When monoclinic B2Al2PSb2As [C2] is calculated with HSE06, the computed minimum direct band gap is 0.942 eV.
We ran LDA on monoclinic Ge4STe3 [C2/m] (remark: doubtful: the gap is so narrow that the bands may be inverted) and found that its hole effective mass mh* harmonically averaged over directions is 0.096 m_e.
When trigonal MgHg2Zn5S8 [P3m1] is calculated with r2SCAN, the E_f is -0.86 eV per atom.
When Au3TaSe2Te2 [Cmm2] is calculated with HSE06 (remark: doubtful: it includes the strain energy of another functional's geometry), the E_f is -0.37 eV per atom.